Computed values

Q: What does ωB97X-D3(BJ) give for the gas-phase protolysis Nb(CH3O)5 + HCOOH → Nb(CH3O)4(HCOO) + CH3OH?
A: The Nb-O distance (reacting bond in the first reactant) is 1.90 Å, the Nb-O Mayer bond order (reacting bond in the first reactant) is 0.96, the Hirshfeld charge on the Nb in the first reactant is 1.00 e, the H-O distance (reacting bond in the second reactant) is 0.97 Å and the H-O Mayer bond order (reacting bond in the second reactant) is 0.95.

Q: What does r2SCAN meta-GGA give for a Ga atom (neighbours O at 1.83, 1.85 and 1.88 Å; H at 1.63 Å; nearest metal Zn at 2.96 Å; 1.63 Å from the defect) at an O vacancy holding two H (charge +2; as one H on metal and a hydroxyl; the missing O was bonded to 1 In, 1 Ga and 2 Zn; nearest metals Ga at 1.9 Å, Zn at 2.0 Å, In at 2.6 Å, Ga at 3.3 Å and Zn at 3.5 Å) in amorphous multicomponent oxide with In, Ga and Zn cations in a mole ratio of 1:1:4 (remark: such values missed their lab check; a learned potential made the glass; the structure isn't a minimum in HSE06; the sign means little, as η is near 1)?
A: The quadrupole coupling C_Q of ⁷¹Ga is 7.7 MHz and the field-gradient asymmetry η is 0.90.

Task: estimate the DFT (PBEsol) result for the band of the Si-O stretch of OH bonded to Si (mixed with the bend of OH bonded to Si; motion of the slab's own bonds; the lower in wavenumber of 2 such; one mode per cell) at the reacting site after the step O-SiMe3* + AlMe3 → O-AlMe2* + SiMe4 (earlier: SiMe3(NMe2) binds at O-H and loses NMe2 as HNMe2) on α-cristobalite SiO2(101) with 4.9 single silanols per nm² (1.6 nm² cell) (remark: such values missed their lab check in r2SCAN+rVV10; the product may have lower forms).
Answer: harmonic wavenumber 906 cm-1

Q: What does DD-r²SCAN give for Fe_Y in cubic yttria (Y site in a shell of 6 O, mean radius 2.28 Å, charge states +1 and 0 with net moments of 4 μB and 5 μB respectively)?
A: The mass-weighted displacement ΔQ between the charge states (+1/0) is 2.26 amu^½ Å and the largest displacement of an atom between the charge states (+1/0) is 0.19 Å.

Task: estimate the LAK on r²SCAN geometries result for an O atom (bonded to 2 Ga and 1 Zn; 3.21 Å from the defect) at an O vacancy holding one H (charge +1; as H on metal; the missing O was bonded to 2 Ga and 1 Zn; nearest metals Zn at 1.9 Å, Ga at 2.0 Å, Ga at 3.1 Å, Zn at 3.3 Å and Zn at 3.5 Å) in a-GaZnO (Ga:Zn = 1:1) (remark: such values missed their lab check; a learned potential made the glass).
Answer: quadrupole coupling C_Q of ¹⁷O 5.28 MHz

Task: estimate the r²SCAN+rVV10 result for the etch step (*Si)2(*SiH)SiH + F2(g) → (*Si)(*SiH)SiHF + *SiF (F2 breaking the Si-Si back bond; doped with P; P in place of a subsurface Si, two bonds from the site) on Si(100)-(2×1), with one H on each dimer atom (1.18 nm² cell) (remark: for very heavy doping, and the dopant's effect is uncertain by about 0.1 eV).
Answer: length of the new Si-F bond in the product (shorter of two) 1.61 Å and length of the new Si-F bond in the product (longer of two) 1.63 Å

Q: What does DFT (PBEsol) give for the band of the antisymmetric deformation of CH3 bonded to C (2 modes per cell) at the reacting site before the step Et* → CH2=CH2* + H* (earlier: Et is adsorbed alone) on bare Ru(0001) (1.0 nm² cell) (remark: such values missed their lab check in r2SCAN+rVV10)?
A: The harmonic wavenumber (intensity-weighted mean) is 1389 cm-1.

Q: What does r²SCAN ΔSCF on HSE06 geometries give for a Hf atom (bonded to 6 O at 2.02 to 2.31 Å; 2.2 Å from the defect's centre; 1.3 Å into the amorphous HfO2 from the SiO2/HfO2 interface nearest the channel's upper face) at an O vacancy (charge +2; 0.1 Å into the amorphous HfO2 from the SiO2/HfO2 interface nearest the channel's upper face) in a stack of HfO2/SiO2 on Si(001) (remark: atoms' shifts narrowly missed their lab check; one small model of the interface; includes a wider rearrangement of the stack; atoms move off their sites; without the defect, a final state kept from drawing electrons into an empty level; a final state kept from drawing electrons into an empty level; the frozen core made Hf's shifts 21% too large in test molecules)?
A: The core-level Hf 4f binding-energy shift (relative to the same atom without the defect) is 0.36 eV.

Task: estimate the ωB97X-D3(BJ) result for the gas-phase reaction TaH2Cl3 + H2 → TaH3Cl2 + HCl.
Answer: reaction entropy at 298 K and 1 bar 32.0 J/(mol K) and zero-point contribution to the reaction enthalpy 3.6 kJ/mol

Task: estimate the LAK on r²SCAN geometries result for an H atom (neighbours Ga at 1.74 Å (which has 3 O), Ga at 1.76 Å (3 O); nearest O at 2.68 and 2.69 Å) at an O vacancy holding one H (charge +1; as H on metal; the missing O was bonded to 1 In and 2 Ga; nearest metals Ga at 1.8 Å, Ga at 1.9 Å, In at 2.4 Å, Ga at 3.2 Å and Ga at 3.5 Å) in amorphous multicomponent oxide with In, Ga and Zn cations in a mole ratio of 1:4:1 (remark: such values missed their lab check, which had only other elements; a learned potential made the glass).
Answer: quadrupole coupling C_Q of ²H 0.067 MHz and field-gradient asymmetry η 0.39

Task: estimate the DD-PBE0 on HSE06 geometries result for Au_Si in 3C-silicon carbide (F-43m, #216) (3C polytype, charge -1, spin 1, about C3v symmetry, nucleus: Si with 4 C at 1.85 to 1.90 Å, 3.09 Å from the atom with the most spin, mean of 6 alike) (remark: the ground state is unsure; the isotropic part lacks core polarization).
Answer: isotropic ²⁹Si hyperfine coupling a 4.97 MHz and axial ²⁹Si hyperfine coupling b (A∥ = a + 2b) -0.31 MHz

Task: estimate the r²SCAN+rVV10 result for the band of the symmetric C-H stretch of CH2 bonded to Al and C (one mode per cell) at the reacting site after the step O-H* + AlEt3 → O-AlEt2* + C2H6 on OH-covered monoclinic HfO2(-111) (2.3 terminal OH nm⁻², 2.3 bridging OH nm⁻²) (computational cell 1.3 nm² in area) (remark: such values missed their lab check in r2SCAN+rVV10; the product may have lower forms).
Answer: harmonic wavenumber 2981 cm-1, anharmonic wavenumber (Morse estimate) 2849 cm-1 and harmonic wavenumber with D in place of H 2167 cm-1